SrLuFe<sub>2</sub>O<sub>5</sub> (strontium lutetium iron oxide) (P4/mmm) by DFT (PBEsol) -> elastic constant C13 60.81 GPa, elastic constant C33 168.9 GPa, elastic constant C44 59.76 GPa, largest spin moment on one atom 2.720 μB, Poisson's ratio (Hill average) 0.263, longitudinal speed of sound in a polycrystal 5.654 km/s
SrNi<sub>2</sub>O<sub>6</sub> (strontium nickel oxide) (P-31m), using the SrPt<sub>2</sub>O<sub>6</sub> cell parameters by DFT (PBEsol) -> elastic constant C13 22.86 GPa, elastic constant C33 58.45 GPa, elastic constant C44 25.39 GPa, largest spin moment on one atom 0.345 μB, Poisson's ratio (Hill average) 0.226, longitudinal speed of sound in a polycrystal 4.696 km/s
RbMg4PAs2 (P4/mmm) by AM05 -> elastic constant C13 5.92 GPa, elastic constant C33 38.98 GPa, elastic constant C44 5.09 GPa, Poisson's ratio (Hill average) 0.260, longitudinal speed of sound in a polycrystal 3.970 km/s, transverse speed of sound in a polycrystal 2.263 km/s
Fe<sub>7</sub>Pb intermetallic (I4/mmm) by DFT (PBEsol) -> elastic constant C13 157.2 GPa, elastic constant C33 210.5 GPa, elastic constant C44 110.7 GPa, largest spin moment on one atom 2.524 μB, Poisson's ratio (Hill average) 0.325, longitudinal speed of sound in a polycrystal 5.159 km/s
ZnLuAlTe4 (I-4) by DFT (PBEsol) -> elastic constant C13 24.00 GPa, elastic constant C33 26.70 GPa, elastic constant C44 15.01 GPa, Poisson's ratio (Hill average) 0.367, longitudinal speed of sound in a polycrystal 2.530 km/s, transverse speed of sound in a polycrystal 1.161 km/s
infinite-layer NiGdO<sub>2</sub> by HISS -> elastic constant C13 49.74 GPa, elastic constant C33 310.0 GPa, elastic constant C44 32.00 GPa, largest spin moment on one atom 6.962 μB, Poisson's ratio (Hill average) 0.318, longitudinal speed of sound in a polycrystal 5.589 km/s
strontium indate (I4/mmm) by PBEsol+D3(BJ) -> elastic constant C13 84.91 GPa, elastic constant C33 305.9 GPa, elastic constant C44 32.50 GPa, Poisson's ratio (Hill average) 0.318, longitudinal speed of sound in a polycrystal 5.549 km/s, transverse speed of sound in a polycrystal 2.864 km/s
ZnLiBN<sub>2</sub> (I-4m2) by HSE06 hybrid DFT -> elastic constant C13 80.98 GPa, elastic constant C33 234.3 GPa, elastic constant C44 14.67 GPa, Poisson's ratio (Hill average) 0.359, longitudinal speed of sound in a polycrystal 6.766 km/s, transverse speed of sound in a polycrystal 3.170 km/s
GaCuSiTe<sub>4</sub> (I-4), using the CuInSiTe<sub>4</sub> cell parameters by r2SCAN meta-GGA -> elastic constant C13 19.22 GPa, elastic constant C33 40.31 GPa, elastic constant C44 27.34 GPa, Poisson's ratio (Hill average) 0.191, longitudinal speed of sound in a polycrystal 3.151 km/s, transverse speed of sound in a polycrystal 1.947 km/s
Co<sub>5</sub>Al<sub>4</sub>Ge (cobalt aluminum germanide) (P4/mmm) by DFT (PBEsol) -> elastic constant C13 151.5 GPa, elastic constant C33 266.2 GPa, elastic constant C44 123.5 GPa, largest spin moment on one atom 0.564 μB, Poisson's ratio (Hill average) 0.284, longitudinal speed of sound in a polycrystal 6.801 km/s
Si<sub>3</sub>Ge<sub>2</sub>Sn (I-4m2) by r2SCAN meta-GGA -> elastic constant C13 49.65 GPa, elastic constant C33 131.5 GPa, elastic constant C44 62.78 GPa, Poisson's ratio (Hill average) 0.220, Vickers hardness (empirical estimate) 8.020 GPa, longitudinal speed of sound in a polycrystal 5.950 km/s
BaLi2O2 (I41/amd) by WC -> elastic constant C13 50.09 GPa, elastic constant C33 136.7 GPa, elastic constant C44 28.49 GPa, Poisson's ratio (Hill average) 0.299, longitudinal speed of sound in a polycrystal 5.228 km/s, transverse speed of sound in a polycrystal 2.799 km/s